Calculated properties

vdW-DF3-opt2 run on tetragonal terbium phosphate finished: C33 = 364 GPa, C44 = 72.0 GPa, C66 = 15.5 GPa
revPBE run on rhombohedral perovskite LAO finished: formation energy per atom = -3.09 eV atom⁻¹ [lab value: formation enthalpy -3588 kJ/mol for La2Al2O6, or -3.7185 eV/atom (298 K)]